DFT results

Crystal  Space group  System  Functional  Remark  Result
CaGeZn  P-6m2  -  GGA-PBEsol  -  density of states within about 0.4 eV of the Fermi level 0.299 states/eV per atom
BiSc5Te4  Immm  neutral Bi on the Sc site (site 2 of 3), periodic cell with 30 atoms  r²SCAN  -  density of states within about 0.4 eV of the Fermi level 0.673 states/eV per atom
HfPt4Se10  P-3m1  -  HISS  -  density of states within about 0.4 eV of the Fermi level 0.052 states/eV per atom
Pd6TaTe  P4/mmm  neutral C in an interstitial position, periodic cell with 32 atoms  optB88-vdW  -  density of states within about 0.4 eV of the Fermi level 0.506 states/eV per atom
AlCNOTi4  Imm2  -  HSEsol  -  density of states within about 0.4 eV of the Fermi level 0.217 states/eV per atom
AlFe3Y2  P6_3/mmc  -  LDA  -  density of states within about 0.4 eV of the Fermi level 1.161 states/eV per atom; spin polarisation near the Fermi level -39.60 %; largest spin moment on one atom 1.773 μB
C5Hf4Mo  R-3m  -  GGA-PBEsol  doubtful: the cell's symmetry or starting geometry may have kept it from a lower structure  density of states within about 0.4 eV of the Fermi level 0.224 states/eV per atom
HfSe2Te2Zr  P-3m1  -  r2SCAN+SOC  -  density of states within about 0.4 eV of the Fermi level 0.174 states/eV per atom